Simulation summary

amorphous phase of In-Ga-Zn-O with 2:1:2 cation stoichiometry, Ga atom (bonded to 4 O; to 5 O without the defect; 2.14 Å from the defect) at an O vacancy (charge +2; the missing O was bonded to 1 Ga and 3 Zn; nearest metals Ga at 2.1 Å, Zn at 2.2 Å, Zn at 2.3 Å, Zn at 2.7 Å and Zn at 3.2 Å) by r²SCAN (remark: not checked against measurements; a learned potential made the glass; includes a lasting rearrangement of the glass; without the cell's charged background, about 0.2 eV higher per unit of positive charge; with the core hole its sign may differ) => initial-state ΔBE(Ga 1s) vs. the Ga mean in the defect-free film 0.28 eV, initial-state Ga 1s core-level binding energy shift relative to the same atom in the defect-free structure 0.53 eV
non-crystalline InGaZnO₄, Ga atom (bonded to 4 O; 3.08 Å from the defect) at interstitial H (charge -1; as a hydroxyl; nearest metals In at 2.5 Å, In at 2.5 Å, In at 2.6 Å, Zn at 2.9 Å and Ga at 3.1 Å) by r²SCAN (remark: not checked against measurements; a learned potential made the glass; metals trap two of the electrons, and in HSE06 such forms are almost never as stable as charge +1; includes a lasting rearrangement of the glass; without the cell's charged background, about 0.2 eV higher per unit of positive charge; with the core hole its sign may differ) => initial-state ΔBE(Ga 1s) vs. the Ga mean in the defect-free film -0.45 eV, initial-state Ga 1s core-level binding energy shift relative to the same atom in the defect-free structure -0.41 eV
amorphous In-Ga-Zn oxide (In:Ga:Zn = 1:1:4), Ga atom (bonded to 4 O; 3.79 Å from the defect) at an O vacancy (charge 0; the missing O was bonded to 1 In, 1 Ga and 2 Zn; nearest metals Ga at 1.6 Å, Zn at 1.7 Å, In at 2.4 Å, Zn at 2.6 Å and Zn at 3.3 Å) by r²SCAN (remark: not checked against measurements; a learned potential made the glass; with the core hole its sign may differ) => initial-state ΔBE(Ga 1s) vs. the Ga mean in the defect-free film 0.37 eV, initial-state Ga 1s core-level binding energy shift relative to the same atom in the defect-free structure -0.03 eV
amorphous Ga-Zn mixed oxide with a molar Ga-to-Zn ratio of 1:1, Ga atom (bonded to 4 O; 2.46 Å from the defect) at interstitial H (charge -1; as H on metal; nearest metals Zn at 1.7 Å, Zn at 1.8 Å, Ga at 2.5 Å, Zn at 3.1 Å and Ga at 3.3 Å) by r²SCAN (remark: not checked against measurements; a learned potential made the glass; usually not the lowest form at this charge; without the cell's charged background, about 0.2 eV higher per unit of positive charge; with the core hole its sign may differ) => initial-state ΔBE(Ga 1s) vs. the Ga mean in the defect-free film 0.09 eV, initial-state Ga 1s core-level binding energy shift relative to the same atom in the defect-free structure -0.10 eV
amorphous Ga-Zn mixed oxide with a molar Ga-to-Zn ratio of 2:1, Ga atom (bonded to 5 O; to 4 O without the defect; 3.83 Å from the defect) at an O vacancy holding one H (charge +1; as H on metal; the missing O was bonded to 2 Ga and 1 Zn; nearest metals Ga at 1.8 Å, Zn at 2.0 Å, Ga at 2.5 Å, Zn at 3.1 Å and Ga at 3.3 Å) by r²SCAN (remark: not checked against measurements; a learned potential made the glass; without the cell's charged background, about 0.2 eV higher per unit of positive charge; with the core hole its sign may differ) => initial-state ΔBE(Ga 1s) vs. the Ga mean in the defect-free film -0.23 eV, initial-state Ga 1s core-level binding energy shift relative to the same atom in the defect-free structure -0.05 eV
amorphous In-Ga mixed oxide with a molar In-to-Ga ratio of 1:2, Ga atom (bonded to 5 O; 2.93 Å from the defect) at interstitial H (charge -1; as a hydroxyl; nearest metals Ga at 2.5 Å, In at 2.6 Å, Ga at 2.6 Å, In at 2.8 Å and Ga at 2.9 Å) by r²SCAN (remark: not checked against measurements; a learned potential made the glass; metals trap two of the electrons, and in HSE06 such forms are almost never as stable as charge +1; includes a lasting rearrangement of the glass; without the cell's charged background, about 0.2 eV higher per unit of positive charge; with the core hole its sign may differ) => initial-state ΔBE(Ga 1s) vs. the Ga mean in the defect-free film 0.13 eV, initial-state Ga 1s core-level binding energy shift relative to the same atom in the defect-free structure 0.27 eV
amorphous phase of In-Ga-Zn-O with 2:3:1 cation stoichiometry, Ga atom (bonded to 5 O; 3.43 Å from the defect) at an O vacancy (charge +2; the missing O was bonded to 1 In and 2 Ga; nearest metals Ga at 2.2 Å, In at 2.3 Å, Ga at 2.4 Å, Ga at 3.4 Å and Zn at 3.5 Å) by r²SCAN (remark: not checked against measurements; a learned potential made the glass; without the cell's charged background, about 0.2 eV higher per unit of positive charge; with the core hole its sign may differ) => initial-state ΔBE(Ga 1s) vs. the Ga mean in the defect-free film -0.07 eV, initial-state Ga 1s core-level binding energy shift relative to the same atom in the defect-free structure 0.27 eV
amorphous Ga-Zn mixed oxide with a molar Ga-to-Zn ratio of 5:1, Ga atom (bonded to 5 O; 2.65 Å from the defect) at interstitial H (charge -1; as a hydroxyl; nearest metals Ga at 2.5 Å, Ga at 2.6 Å, Ga at 2.6 Å, Ga at 2.7 Å and Ga at 2.8 Å) by r²SCAN (remark: not checked against measurements; a learned potential made the glass; metals trap two of the electrons, and in HSE06 such forms are almost never as stable as charge +1; without the cell's charged background, about 0.2 eV higher per unit of positive charge; with the core hole its sign may differ) => initial-state ΔBE(Ga 1s) vs. the Ga mean in the defect-free film 0.47 eV, initial-state Ga 1s core-level binding energy shift relative to the same atom in the defect-free structure 0.46 eV
amorphous In-Ga-Zn oxide (In:Ga:Zn = 3:1:2), Ga atom (bonded to 4 O; to 5 O without the defect; 2.15 Å from the defect) at an O vacancy (charge +2; the missing O was bonded to 1 In, 2 Ga and 1 Zn; nearest metals Zn at 2.0 Å, In at 2.1 Å, Ga at 2.2 Å, Ga at 2.3 Å and In at 3.7 Å) by r²SCAN (remark: not checked against measurements; a learned potential made the glass; includes a lasting rearrangement of the glass; without the cell's charged background, about 0.2 eV higher per unit of positive charge; with the core hole its sign may differ) => initial-state ΔBE(Ga 1s) vs. the Ga mean in the defect-free film 0.15 eV, initial-state Ga 1s core-level binding energy shift relative to the same atom in the defect-free structure 0.34 eV
amorphous phase of In-Ga-Zn-O with 1:3:2 cation stoichiometry, Ga atom (bonded to 5 O; to 4 O without the defect; 3.05 Å from the defect) at interstitial H (charge -1; as a hydroxyl; nearest metals Ga at 2.4 Å, Ga at 2.4 Å, In at 2.6 Å, In at 2.6 Å and Ga at 3.0 Å) by r²SCAN (remark: not checked against measurements; a learned potential made the glass; it may ionize in a larger cell; metals trap two of the electrons, and in HSE06 such forms are almost never as stable as charge +1; without the cell's charged background, about 0.2 eV higher per unit of positive charge; with the core hole its sign may differ) => initial-state ΔBE(Ga 1s) vs. the Ga mean in the defect-free film 0.31 eV, initial-state Ga 1s core-level binding energy shift relative to the same atom in the defect-free structure -0.39 eV
non-crystalline Ga₂O₃, Ga atom (bonded to 4 O; 3.82 Å from the defect) at interstitial H (charge -1; as a hydroxyl; nearest metals Ga at 2.4 Å, Ga at 2.4 Å, Ga at 2.8 Å, Ga at 3.0 Å and Ga at 3.3 Å) by r²SCAN (remark: not checked against measurements; a learned potential made the glass; metals trap two of the electrons, and in HSE06 such forms are almost never as stable as charge +1; includes a lasting rearrangement of the glass; without the cell's charged background, about 0.2 eV higher per unit of positive charge; with the core hole its sign may differ) => initial-state ΔBE(Ga 1s) vs. the Ga mean in the defect-free film 0.13 eV, initial-state Ga 1s core-level binding energy shift relative to the same atom in the defect-free structure -0.03 eV
amorphous In-Ga oxide (In:Ga = 2:1), Ga atom (bonded to 4 O; 2.91 Å from the defect) at an O vacancy holding two H (charge 0; as two H on metals; the missing O was bonded to 3 In and 1 Ga; nearest metals Ga at 1.9 Å, In at 2.2 Å, In at 2.3 Å, In at 2.5 Å and In at 3.4 Å) by r²SCAN (remark: not checked against measurements; a learned potential made the glass; with the core hole its sign may differ) => initial-state ΔBE(Ga 1s) vs. the Ga mean in the defect-free film 0.30 eV, initial-state Ga 1s core-level binding energy shift relative to the same atom in the defect-free structure 0.04 eV
amorphous phase of In-Ga-Zn-O with 10:1:1 cation stoichiometry, Ga atom (bonded to 4 O; 3.64 Å from the defect) at an O vacancy holding one H (charge -1; as H on metal; the missing O was bonded to 3 In; nearest metals In at 2.1 Å, In at 2.1 Å, In at 3.1 Å, In at 3.6 Å and Ga at 3.7 Å) by r²SCAN (remark: not checked against measurements; a learned potential made the glass; it may ionize in a larger cell; metals trap two of the electrons, and in HSE06 such forms are almost never as stable as charge +1; includes a lasting rearrangement of the glass; without the cell's charged background, about 0.2 eV higher per unit of positive charge; with the core hole its sign may differ) => initial-state ΔBE(Ga 1s) vs. the Ga mean in the defect-free film 0.18 eV, initial-state Ga 1s core-level binding energy shift relative to the same atom in the defect-free structure -0.13 eV
amorphous phase of In-Ga-Zn-O with 2:1:1 cation stoichiometry, Ga atom (bonded to 5 O; 3.83 Å from the defect) at an O vacancy holding two H (charge 0; as two H on metals; the missing O was bonded to 1 In, 1 Ga and 2 Zn; nearest metals In at 1.9 Å, Ga at 2.0 Å, Zn at 2.1 Å, Zn at 2.2 Å and Zn at 3.6 Å) by r²SCAN (remark: not checked against measurements; a learned potential made the glass; with the core hole its sign may differ) => initial-state ΔBE(Ga 1s) vs. the Ga mean in the defect-free film -0.04 eV, initial-state Ga 1s core-level binding energy shift relative to the same atom in the defect-free structure 0.04 eV
amorphous In-Ga mixed oxide with a molar In-to-Ga ratio of 1:1, Ga atom (bonded to 4 O; 3.50 Å from the defect) at an O vacancy holding one H (charge -1; as H on metal; the missing O was bonded to 1 In and 2 Ga; nearest metals Ga at 1.9 Å, Ga at 2.1 Å, In at 2.2 Å, In at 3.5 Å and Ga at 3.7 Å) by r²SCAN (remark: not checked against measurements; a learned potential made the glass; metals trap two of the electrons, and in HSE06 such forms are almost never as stable as charge +1; without the cell's charged background, about 0.2 eV higher per unit of positive charge; with the core hole its sign may differ) => initial-state ΔBE(Ga 1s) vs. the Ga mean in the defect-free film 0.21 eV, initial-state Ga 1s core-level binding energy shift relative to the same atom in the defect-free structure 0.04 eV
amorphous In-Ga-Zn oxide (In:Ga:Zn = 1:1:2), Ga atom (bonded to 4 O; 3.16 Å from the defect) at an O vacancy (charge +2; the missing O was bonded to 2 Ga and 1 Zn; nearest metals Ga at 2.1 Å, Zn at 2.4 Å, Zn at 3.1 Å, Ga at 3.2 Å and Zn at 3.5 Å) by r²SCAN (remark: not checked against measurements; a learned potential made the glass; without the cell's charged background, about 0.2 eV higher per unit of positive charge; with the core hole its sign may differ) => initial-state ΔBE(Ga 1s) vs. the Ga mean in the defect-free film -0.24 eV, initial-state Ga 1s core-level binding energy shift relative to the same atom in the defect-free structure 0.02 eV
amorphous phase of In-Ga-Zn-O with 1:3:6 cation stoichiometry, Ga atom (bonded to 5 O; 3.63 Å from the defect) at interstitial H (charge -1; as a hydroxyl; nearest metals Zn at 2.3 Å, Zn at 2.4 Å, Ga at 2.4 Å, Zn at 2.7 Å and Zn at 2.9 Å) by r²SCAN (remark: not checked against measurements; a learned potential made the glass; metals trap two of the electrons, and in HSE06 such forms are almost never as stable as charge +1; without the cell's charged background, about 0.2 eV higher per unit of positive charge; with the core hole its sign may differ) => initial-state ΔBE(Ga 1s) vs. the Ga mean in the defect-free film 0.16 eV, initial-state Ga 1s core-level binding energy shift relative to the same atom in the defect-free structure 0.09 eV
amorphous phase of In-Ga-Zn-O with 1:4:1 cation stoichiometry, Ga atom (with a share of the trapped electrons; neighbours O at 1.84, 1.86 and 1.92 Å; nearest metal In at 2.59 Å; 2.91 Å from the defect) at an O vacancy holding one H (charge -1; as H on metal; the missing O was bonded to 3 Ga; nearest metals Ga at 1.8 Å, Ga at 2.0 Å, Ga at 2.3 Å, In at 2.8 Å and Ga at 2.9 Å) by r²SCAN (remark: not checked against measurements; a learned potential made the glass; metals trap two of the electrons, and in HSE06 such forms are almost never as stable as charge +1; includes a lasting rearrangement of the glass; without the cell's charged background, about 0.2 eV higher per unit of positive charge; with the core hole its sign may differ) => initial-state ΔBE(Ga 1s) vs. the Ga mean in the defect-free film 0.14 eV, initial-state Ga 1s core-level binding energy shift relative to the same atom in the defect-free structure -0.09 eV
amorphous In-Ga oxide (In:Ga = 1:5), Ga atom (bonded to 4 O; 3.73 Å from the defect) at an O vacancy holding one H (charge +1; as H on metal; the missing O was bonded to 3 Ga; nearest metals Ga at 1.8 Å, Ga at 1.8 Å, Ga at 2.2 Å, Ga at 3.5 Å and Ga at 3.9 Å) by r²SCAN (remark: not checked against measurements; a learned potential made the glass; without the cell's charged background, about 0.2 eV higher per unit of positive charge; with the core hole its sign may differ) => initial-state ΔBE(Ga 1s) vs. the Ga mean in the defect-free film -0.19 eV, initial-state Ga 1s core-level binding energy shift relative to the same atom in the defect-free structure 0.13 eV